First-principles data

- monoclinic La₆CP₂ [P2₁/c]: r2SCAN+rVV10 P 3p-band center vs. EF (occupied states) -2.83 eV
- Fe4Pd4Pt [I4/mmm]: r²SCAN electric field gradient Vzz at Fe -1.89 ×10²¹ V/m², η of the EFG at Fe 0.33, electric field gradient Vzz at Pd 3.85 ×10²¹ V/m², η of the EFG at Pd 0.34, Pd quadrupolar coupling constant CQ (absolute value) 61.4 MHz, highest-frequency Pd NQR line 18.0 MHz